Q: What does r2SCAN+rVV10 give for Ba7AuBi2O2 (I4/mmm, #139)?
A: The Bi 6p orbital occupancy per atom is 4.8, the band center ε_6p − EF of occupied Bi states is -1.97 eV, the O 2p orbital occupancy per atom is 5.3 and the band center ε_2p − EF of occupied O states is -4.02 eV.